reduced-density amorphous InGaZnO₄ (ρ = 4.75 g cm⁻³), O atom (bonded to 2 In and 1 Ga at 1.82 to 2.14 Å), pristine structure from quench run 7 by DFT (r2SCAN) (remark: such values missed their lab check; a learned potential made the glass) -> nuclear quadrupole coupling constant C_Q of ¹⁷O 4.36 MHz, η (EFG) 0.85